Computed values

- low-density a-InGaZnO4 (ρ = 5.53 g/cm³), O atom (bonded to 1 In and 3 Zn at 2.00 to 2.14 Å), melt-quench model no. 1, without defects: HSE06 on r²SCAN geometries (remark: such values missed their lab check; a learned potential made the glass) quadrupole coupling C_Q of ¹⁷O 3.31 MHz